First-principles data

Calculations on AgHgTh₄ (001) (I422, No. 97) with r²SCAN+rVV10 yield a surface energy of 1.33 J/m2.